Simulation summary

TPSS run on Co3In2Bi2 [C2/m] finished: total magnetic moment per atom = 0.45 μB per atom
HSE06@PBE run on PbFCl-type SrFCl finished: calculated bandgap = 7.39 eV